Calculated properties

Formula; Space group; Functional; Remark; Result
ScSbSe; P4/nmm; the Boltzmann equation for a metal (on r²SCAN's electron-phonon coupling, with PBEsol's spin-orbit correction); -; "electronic mean free path ℓ at T = 300 K from r²SCAN, with any spin–orbit coupling correction included 9.7 nm; r2SCAN electron-phonon resistivity at 300 K, SOC-corrected where applicable 17.35 micro-ohm cm; ρ(300 K) for 8 nm × 8 nm wire (r2SCAN, SOC-corrected where applicable) 25.0 micro-ohm cm; Drude relaxation time at 300 K (r2SCAN, with any spin-orbit correction) 11.4 fs; ρ_max/ρ_min over directions (r2SCAN, SOC-corrected where applicable) 18.90; phonon-limited resistivity at 300 K along the most conductive direction (r2SCAN, with any spin-orbit correction) 11.87 micro-ohm cm"
CdI2-type TiTe₂; -; the Boltzmann equation for a metal (on r²SCAN's electron-phonon coupling, with PBEsol's spin-orbit correction); relaxed again to a volume 9% larger than its try's; "electronic mean free path ℓ at T = 300 K from r²SCAN, with any spin–orbit coupling correction included 3.9 nm; r2SCAN electron-phonon resistivity at 300 K, SOC-corrected where applicable 96.77 micro-ohm cm"